rhombohedral SnHfZn2O6 in R3, rhombohedral was studied in WC (remark: doubtful), where its orientationally averaged effective hole mass (harmonic average) equals 4.062 mₑ.
orthorhombic P2Se5 (diphosphorus pentaselenide) in Fdd2, orthorhombic ((100)-plane biaxial strain: -2.4%) was studied in PBEsol, where its calculated direct gap Eg,dir equals 0.503 eV.
Within LDA, hexagonal ScBN2 in P-6m2, hexagonal (using the AlBN2 cell parameters) is found to have a DOS within ~0.2 eV of EF of 0.402 states/eV per atom and an average Fermi velocity of 2.586 10⁵ m/s.
Within rSCAN, monoclinic SiC (carborundum) in C2, monoclinic is found to have a DOS within ~0.4 eV of EF of 0.135 states/eV per atom.
hexagonal CrHfN2 in P-6m2, hexagonal (using the HfTiN2 cell parameters) was studied in PBE, where its total magnetic moment per atom equals 0.5 Bohr magnetons per atom.
hexagonal Ni6SiGe2 in P-6, hexagonal was studied in PBEsol, where its DOS within ~0.2 eV of EF equals 0.417 states/eV per atom.
trigonal SnZrS2Se2 in P3m1, trigonal was studied in HSE06@PBE, where its calculated band gap equals 1.3 eV.
Within PET-OMAD-S (machine-learned potential), monoclinic GeSi2N4 in Cc, monoclinic ((001)-plane biaxial strain: +1%) is found to have a V/N of 10 Å³/atom.
Within PBE, antiperovskite GaFe3N (non-spin-polarized) (remark: doubtful) is found to have an energy relative to the ferromagnetically initialized state of 58.54 meV per Fe atom.
A 2D sheet of ordered AlSe0.5S0.5 (using the Ga2SeS cell parameters) was studied in PBEsol (remark: without LO-TO splitting), where its ω_max(Γ) equals 469 cm^-1.
Within PBEsol, hexagonal CrNbGe in P-62m, hexagonal (uniaxial strain ∥ [0001]: +1.5%) is found to have a V/N of 14 Å³/atom.
Within PBEsol, CdHgSTe in P3m1 (+1% biaxial strain in the (0001) plane) is found to have a cell length a of 4.416 angstrom, a cell parameter along the c axis of 7.113 angstrom, a calculated density of 6.532 g/cm^3, a mean NN distance of 2.613 angstrom, a shortest Te–neighbor distance in the first coordination shell of 2.770 angstrom and a longest Te–neighbour distance in the first coordination sphere of 2.811 angstrom.
Within PBEsol, monoclinic VTiTa2Ge4 in P2/m, monoclinic is found to have a DOS within ~0.2 eV of EF of 0.700 states/eV per atom, a spin polarization ratio near the Fermi energy of 6.61 % and a largest on-site spin moment of 0.769 Bohr magnetons.
Within WC, Ag4CuAuIn2 in Pmm2 is found to have a DOS within ~0.2 eV of EF of 0.318 states/eV per atom.
monoclinic TiZr2HfSi4 in Pm, monoclinic (uniaxial strain ∥ [001]: -2%) was studied in PBE, where its longest Hf–neighbour distance in the first coordination sphere equals 2.878 angstrom and its avg. transverse strain εT equals 0.471 %.
Sn2FeH6 in Fm-3m was studied in MACE-MPA-0 (machine-learned potential), where its lowest zone-center optical phonon frequency (negative if imaginary) equals -96.68 cm^-1.
cubic NiSi2 (nickel disilicide) in Fm-3m, cubic ((111)-plane biaxial strain: -2%) was studied in PBE (remark: without LO-TO splitting), where its ω_max(Γ) equals 336 cm^-1.
Experiment gives unstrained BaTiO3 (orthorhombic perovskite, Amm2) a static permittivity of 800 (213 to 268 K, approximate, below 100 MHz). Within PBEsol, orthorhombic BaTiO3 (barium titanium oxide) in Amm2, orthorhombic ((001)-plane biaxial strain: -1.2%) is found to have a static k value of 75.
Within PBE0@PBE, a 2D sheet of ordered SnS0.5Se0.5 is found to have a calculated direct gap Eg,dir of 1.988 eV.
CuAu-ordered GaAlAs2 in P-4m2 (+1.5% uniaxial strain along [100]) was studied in r2SCAN+D4, where its V/N equals 23 Å³/atom.
tetragonal BiInCa4 in P4mm, tetragonal was studied in r2SCAN+rVV10, where its DOS within ~0.2 eV of EF equals 0.666 states/eV per atom.
Within LDA, orthorhombic Ca3GeS in Imma, orthorhombic (uniaxial strain ∥ [010]: -1.5%) is found to have a strain-induced change in total energy of 1.013 meV per atom and a σ (uniaxial, tension positive) of -0.815 GPa.
Within LAK, tetragonal SnHfSrBaO6 in P42/m, tetragonal is found to have an effective mass of electrons of 0.39 mₑ.
Within PBEsol, trigonal In3NiPd in P3m1, trigonal (uniaxial strain ∥ [0001]: -0.75%) is found to have an avg. transverse strain εT of 0.215 %.